Calculated properties

Ga3AlAs2Sb2 (space group Pmm2), -0.8% biaxial strain in the (100) plane
functional: MACE-MPA-0+D3(BJ) (machine-learned potential)
energy relative to the unstrained cell: 1.218 meV/atom
mean in-plane stress, positive in tension: -0.961 GPa